- LaAlSi [I41md]: DFT-r2SCAN shear modulus G 60 GPa, tensile modulus 144 GPa
- In2SbSe5 [Pm]: r2SCAN+rVV10 formation enthalpy -0.49 eV per atom
- Ti4MnAl3 [P4/mmm], (110) surface: DFT-r2SCAN surface energy 1.76 J m⁻²
- orthorhombic Li2NiO2: r2SCAN+U formation enthalpy -1.66 eV per atom